DFT results

| Crystal | Symmetry | Case | Functional | Remark | Result |
|---|---|---|---|---|---|
| gaseous TeOBr2 | - | name: dibromooxotellurium | ωB97M-V//ωB97X-D3(BJ) | - | Te 5p share of the extra electron's orbital in the relaxed anion 57 %; O 2p share of the extra electron's orbital in the relaxed anion 26 %; Br 4p share of the extra electron's orbital in the relaxed anion 15 %; root-mean-square radius of the extra electron's orbital in the relaxed anion 1.9 Å |
| gaseous Sr(allyl) | - | name: (allyl)strontium | ωB97M-V//ωB97X-D3(BJ) | - | Sr 5s share of the orbital emptied by vertical ionization 89 %; share of the orbital emptied by vertical ionization that lies outside the free atoms' occupied shells 7 %; root-mean-square radius of the orbital emptied by vertical ionization 2.5 Å |
| the aqueous equilibrium [AlF(H2O)5]²⁺ ⇌ [AlF(OH)(H2O)4]⁺ + H⁺ | - | - | PBE0-D3(BJ)/SMD//B3LYP-D4 with no outer waters and a literature proton hydration energy | the same calculation in ωB97M-V/SMD missed its lab check; the method's mean absolute error on like measurements is 4.1 log units | pKa at 25 °C 1.4 |
| low-density a-InGaZnO₄ (ρ = 5.53 g/cm³) | - | Zn atom (bonded to 5 O at 1.92 to 2.33 Å), defect-free, melt-quenched sample 2 | r2SCAN with semicore states | such values missed their lab check; a learned potential made the glass | quadrupole coupling C_Q of ⁶⁷Zn 18.3 MHz |
| amorphous SiCN:H dielectric whose H atomic fraction is 39% (represented by Si₃₆N₂₂C₂₈H₅₄) | - | reaction Si-N + H2S → Si-SH + H-N of one molecule with one Si-N bond, attack on Si (linked to 2 N, 2 C) with N leaving (linked to 1 H, 2 Si, at 121° and 123° to the breaking bond), for one representative linkage of 1.73 Å | r2SCAN+rVV10 | the glass is a bond-switching model | zero-point correction to the energy of the molecule beside the bond before it reacts (relative to the free gas and the empty glass) 0.09 eV |
| an isolated pair of neutral Y and Xe atoms | - | lowest electronic state found, relative to the separate atoms | scalar-relativistic MP2 | not checked against measurements | interaction energy (0.9 Å apart) 407.0 eV; interaction energy (1 Å apart) 274.9 eV; interaction energy (1.1 Å apart) 190.9 eV; interaction energy (1.2 Å apart) 134.6 eV; interaction energy (1.3 Å apart) 95.64 eV; interaction energy (1.4 Å apart) 68.53 eV |
| reaction of aqueous LaF₃(H₂O)₅ with F⁻ to form LaF₄(H₂O)₃⁻ and 2 H₂O | - | - | LC-ωPBE-D3(BJ)/SMD//B3LYP-D4 with no outer waters | the same calculation in ωB97M-V/SMD missed its lab check; the method's mean absolute error on like measurements is 8.8 log units | log10 of the binding constant at 25 °C 11.5 |
| breaking of the Ga-O bond in a cluster model of Ga₂O₃, Ga(OH)₂(H₂O)-OGa(OH)₂(H₂O), on reaction with HF₂⁻ in the aqueous phase | - | 1 M etchant, 3 more waters treated explicitly, bond from the metal to the incoming group forms first | ωB97M-V/SMD//B3LYP-D4 | this method missed its lab check; includes the metal's uptake of water; the metal may hold too few waters; forms with a further bridge, which can be much lower, were left out | Gibbs energy of the reactant complex relative to the separated reactants (25 °C) 10.4 kJ/mol; Gibbs energy of the first intermediate relative to the separated reactants (with the bond whole and a new group other than water on the metal, 25 °C) -9.8 kJ/mol; Gibbs energy of the second intermediate relative to the separated reactants (with the bond whole and a new group other than water on the metal, 25 °C) -37.8 kJ/mol; Gibbs energy of the product complex relative to the separated reactants (25 °C) -16.3 kJ/mol |
| Ru(0001), with a quarter layer of O in hcp hollows (2×2) | - | reaction Ru(EtCp)2 → C14H17Ru* + H* (by C-H scission, on the surface's metal atoms; Ru(EtCp)2 = bis(ethylcyclopentadienyl)ruthenium), 1.01 nm² cell | r2SCAN+rVV10 | this method missed its lab check on barriers | transition-state energy (relative to the separated reactants) -1.10 eV |
| In-substituted wurtzite Al₀.₈₃Sc₀.₁₇N (12.5% cation-site substitution) | - | fully relaxed, one Al₃₄Sc₈In₆N₄₈ SQS, uniform switching through the layered hexagonal (P6_3/mmc) structure | HSE06 on r2SCAN+rVV10 geometries | - | theoretical band gap (at the transition state) 3.4 eV |
| amorphous ternary oxide containing gallium and zinc in a mole ratio of 1 to 2 | - | O atom (bonded to 2 Ga and 1 Zn; 3.06 Å from the defect) at an O vacancy (charge 0; the missing O was bonded to 2 Ga and 2 Zn; nearest metals Ga at 1.6 Å, Ga at 1.7 Å, Zn at 2.6 Å, Zn at 2.8 Å and Zn at 3.3 Å) | HSE06 on r2SCAN geometries | such values missed their lab check; a learned potential made the glass; includes a lasting rearrangement of the glass | quadrupole coupling C_Q of ¹⁷O 5.58 MHz |
| gaseous BH3(NCMe) | - | NCMe: acetonitrile | PBE0-D3(BJ) | - | B-H distance (centre to ligand) 1.210 Å; B-N distance (centre to ligand) 1.535 Å; intrinsic atomic orbital charge on the central B -0.43 e; Bader charge on the central B 1.84 e |
| Co(C₂H₅)Cl/Co(0001) adsorption system | - | - | rev-vdW-DF2 | - | Co-Cl bond length within the adsorbate 2.19 Å |
| Cu | No. 225 | Rh_Cu at the (111) extrinsic stacking fault | RPBE on r2SCAN geometries | not checked against measurements | segregation energy (on the site nearest the fault plane, negative if bound) 0.021 eV; segregation energy (on the lowest site near the fault, negative if bound) 0.008 eV |
| amorphous Si3N4 with 4.3 NH2 and 4.3 NH per nm² | - | 2,2,6,6-tetramethyl-3,5-heptanedione (enol) adsorbed, 2.33 nm² cell | optB88-vdW//r2SCAN+rVV10 | not checked against measurements; one patch of a glass that a learned potential made; the slab has a lower form | molecular adsorption energy (negative if bound) -1.03 eV |
| initially bare a-Al₂O₃ after replacement of 7.2 O/nm² with F (2 F per O replaced) | - | reaction O(surface) + F2(g) → 2 F(surface) + 1/2 O2(g), 1.11 nm² surface cell | rev-vdW-DF2//r2SCAN+rVV10 | not checked against measurements; a rebuilt layer, which a real surface needn't reach; one patch of a glass that a learned potential made; the slab may be too thin | mean reaction energy (from zero up to this coverage) -4.79 eV |